TlBa2NbO6 (Fm-3m) | HSE06 | calculated VBM–CBM gap 3.74 eV
trigonal BaB2O3F2 (P31m, No. 157) | DD-r2SCANH with spin-orbit coupling | calculated VBM–CBM gap 11.27 eV
NiCoPt2O6 (R3) | HSE06 | calculated VBM–CBM gap 3.47 eV
tetragonal ZnHfGeO (P4/nmm, No. 129) | HSE06 | calculated VBM–CBM gap 0.00 eV
orthorhombic gallium vanadate (Cmcm, No. 63), no spin | r2SCAN | calculated VBM–CBM gap 3.56 eV
LaHBr2 (P63/mmc) | HSE06 | calculated VBM–CBM gap 4.89 eV
Na2GeB6Bi (P-3m1) | r2SCAN+rVV10 | calculated VBM–CBM gap 0.00 eV
tetragonal WVO5 (P4/nmm, No. 129) | PBE | calculated VBM–CBM gap 1.06 eV
rhombohedral lead titanium oxide (R-3, No. 148) | r2SCAN+rVV10 | calculated VBM–CBM gap 2.34 eV
tetragonal CdRbAs (P4/nmm, No. 129) | HSE06 | calculated VBM–CBM gap 0.75 eV
orthorhombic lithium perchlorate (Cmcm, No. 63) | HSE06 | calculated VBM–CBM gap 7.87 eV
Mg(PO2F2)2·2H2O (P-1) | DD-r2SCANH | calculated VBM–CBM gap 10.93 eV
Cu2FeSiS4 (Pmn21) | HSE06 | calculated VBM–CBM gap 2.51 eV
orthorhombic Mn4KAsS3 (Amm2, No. 38) | r2SCANh | calculated VBM–CBM gap 2.30 eV
hexagonal lithium sulphide (P63/mmc, No. 194) | HSE06 | calculated VBM–CBM gap 4.67 eV
monoclinic thallium tetrathiophosphate (C2/m, No. 12) | HSE06 | calculated VBM–CBM gap 2.48 eV; vs experiment: Tl3PS4 (Pnma): band gap = 2.2 eV (from P K emission and absorption edges, error 0.3 eV, X-ray emission and absorption)